Calculated properties

We ran r²SCAN+rVV10 on a surface Ru atom (bonded to 9 Ru, and to F of the adsorbate; 1.2 Å below the adsorbate-free surface's top heavy atom) beside intact adsorbed CH2F2 on Ru(0001) with one hcp-bound O atom per four top-layer Ru atoms (2×2 periodicity) (surface coverage 0.99 nm⁻²) and found that its smallest bonded Ru–Ru distance is 2.56 Å, its largest bond length d(Ru–Ru) is 2.71 Å and its Ru–F bond length to the adsorbate is 2.38 Å.